Calculated properties

crystal, space group, functional, result, experimental value
KBaSb, P63/mmc, r2SCAN+rVV10, magnetization M 0.00 Bohr magnetons per atom, -
titanium monocarbide (TiC), P63/mmc, r²SCAN, crystal density 4.76 g/cm³; ΔE vs. competing phases 232 meV/atom; energy of cohesion 6.90 eV per atom; electronic DOS g(EF) 0.19 per eV per atom, "TiC (Fm-3m): cohesive energy = 328 kcal/mol; TiC (cubic, Fm-3m): density = 4.93 g/cm³ (293 K)"
Sr3Eu3Mg2Si4O16, P2/c, r²SCAN, E-modulus 160 GPa, -
CuGeAsSe, R3m, r²SCAN, volume per atom 21.7 Å³ per atom, -